Task: estimate the DFT (PBEsol) result for tetragonal Pd2ZrSi2 [I4/mmm] (in the Fe2ZrSi2 lattice).
Answer: calculated band gap 0.00 eV